Computed values

Formula  Space group  Functional  Density of states within about 0.2 eV of the Fermi level [states/eV per atom]
Sb3InO4Se2  No. 38  PBEsol  0.086